crystal; space group; method; result
U2SbN2; I4/mmm, tetragonal; SevenNet-l3i5 (machine-learned potential); "c44 38.36 GPa; isotropic Poisson ratio (VRH) 0.315; polycrystalline longitudinal elastic wave velocity vl 3.627 km s⁻¹; transverse elastic wave velocity in the polycrystal 1.886 km s⁻¹; Debye characteristic temperature from elastic data 237.4 K"
K2NiCl5; I4mm, tetragonal; SevenNet-l3i5+D3(BJ) (machine-learned potential); "c44 8.89 GPa; isotropic Poisson ratio (VRH) 0.335; polycrystalline longitudinal elastic wave velocity vl 3.274 km s⁻¹; transverse elastic wave velocity in the polycrystal 1.631 km s⁻¹; Debye characteristic temperature from elastic data 182.1 K"
CaLaCo4P4; P4/mmm, tetragonal; SevenNet-0 (machine-learned potential); "c44 39.07 GPa; isotropic Poisson ratio (VRH) 0.323; polycrystalline longitudinal elastic wave velocity vl 4.802 km s⁻¹; transverse elastic wave velocity in the polycrystal 2.454 km s⁻¹; Debye characteristic temperature from elastic data 331.1 K"
Zr4AlC2Sb; P-6m2; PET-MAD-S 1.6 (machine-learned potential); "c44 96.33 GPa; isotropic Poisson ratio (VRH) 0.212; polycrystalline longitudinal elastic wave velocity vl 6.205 km s⁻¹; transverse elastic wave velocity in the polycrystal 3.752 km s⁻¹; Debye characteristic temperature from elastic data 474.3 K"
PtAuAg2; P-6m2, hexagonal; MACE-MPA-0 (machine-learned potential); "c44 25.99 GPa; isotropic Poisson ratio (VRH) 0.367; polycrystalline longitudinal elastic wave velocity vl 3.516 km s⁻¹; transverse elastic wave velocity in the polycrystal 1.612 km s⁻¹; Debye characteristic temperature from elastic data 209.8 K"
MgScCu2Ga2; P-3m1, trigonal; PET-OMat-S (machine-learned potential); "c44 32.30 GPa; isotropic Poisson ratio (VRH) 0.257; polycrystalline longitudinal elastic wave velocity vl 4.910 km s⁻¹; transverse elastic wave velocity in the polycrystal 2.808 km s⁻¹; Debye characteristic temperature from elastic data 366.1 K"
NiGeO3; R-3; rigid-ion Morse (force field); "c44 70.12 GPa; isotropic Poisson ratio (VRH) 0.291; polycrystalline longitudinal elastic wave velocity vl 7.354 km s⁻¹; transverse elastic wave velocity in the polycrystal 3.996 km s⁻¹; Debye characteristic temperature from elastic data 620.9 K"
Cu2MnSiS4; I-42m, tetragonal; SevenNet-0 (machine-learned potential); "c44 28.81 GPa; isotropic Poisson ratio (VRH) 0.373; polycrystalline longitudinal elastic wave velocity vl 5.229 km s⁻¹; transverse elastic wave velocity in the polycrystal 2.354 km s⁻¹; Debye characteristic temperature from elastic data 298.8 K"
SrPt3Ga4; P4/mmm; PET-OMat-S (machine-learned potential); "c44 27.91 GPa; isotropic Poisson ratio (VRH) 0.393"
Co5Ge3; P63/mcm; PET-OMat-S (machine-learned potential); "c44 12.44 GPa; isotropic Poisson ratio (VRH) 0.395; polycrystalline longitudinal elastic wave velocity vl 4.776 km s⁻¹; transverse elastic wave velocity in the polycrystal 1.990 km s⁻¹; Debye characteristic temperature from elastic data 288.4 K"
MgBeSn2P4; I-4; SevenNet-0 (machine-learned potential); "c44 29.31 GPa; isotropic Poisson ratio (VRH) 0.335; polycrystalline longitudinal elastic wave velocity vl 5.075 km s⁻¹; transverse elastic wave velocity in the polycrystal 2.529 km s⁻¹; Debye characteristic temperature from elastic data 298.5 K"
CoNi2Sn4; R-3m, rhombohedral; PET-OMat-S (machine-learned potential); "c44 60.59 GPa; isotropic Poisson ratio (VRH) 0.315"